Be4BPS4 (space group R3m) was studied in HISS, where its computed E_g (HISS) equals 3.60 eV and its offset of the lowest direct gap above the band gap calculated with HISS equals 1.32 eV.
Within r2SCAN meta-GGA, Co13Ge3 (space group Pm-3m) is found to have an average volume per atom of 11.3 Å³ per atom.
Ni2RbP4 (space group I4/mmm, tetragonal) was studied in DFT (PBEsol), where its net magnetic moment μ equals 0.00 μB/atom.
Within r2SCAN meta-GGA, CoSc3 (space group Pnma, orthorhombic) is found to have a heat of formation of -0.13 eV per atom.